DFT results

unsupported (010) nanosheet comprising 6 cationic layers of m-HfO2 (P21/c), no adsorbates
functional: r2SCAN+rVV10
remark: not checked against measurements; the k-mesh can miss a band edge
electron affinity from the bulk CBM, averaged over both surfaces: 3.71 eV

freestanding (010)-oriented ZrO2 thin film 6 cation layers thick, cut from the ferroelectric orthorhombic Pca2_1 phase, polar along c, each face carrying 1 H2O per 27 Å² surface cell
functional: r2SCAN+rVV10
remark: not checked against measurements; sensitive to the arrangement of H; the k-mesh can miss a band edge
electron affinity from the bulk CBM, averaged over both surfaces: 2.53 eV

freestanding (110)-oriented Hf0.5Zr0.5O2 thin film 8 cation layers thick, cut from the ferroelectric orthorhombic Pca2_1 phase, polar axis [001], Hf planes alternating with Zr planes, O → 2 F substitution at a coverage of 3 per 37 Å² on each surface
functional: r2SCAN+rVV10
remark: not checked against measurements; it may have no barrier to the lower form; only metastable; the k-mesh can miss a band edge
electron affinity from the bulk CBM, averaged over both surfaces: 5.25 eV